Computed values

crystal; space group; system; functional; result
TiMo3C4; No. 12; biaxially strained by -0.5% in the (001) plane; DFT (PBE); N(E) within ~0.2 eV of E_F 0.438 states/eV per atom
Mo2Rh; No. 225; at a pressure of 3 GPa; DFT-LDA; "N(E) within ~0.2 eV of E_F 1.062 states/eV per atom; mean carrier speed at the Fermi energy 3.887 10⁵ m/s; elastic constant C11 283.1 GPa; elastic constant C12 224.3 GPa; elastic constant C44 -34.59 GPa"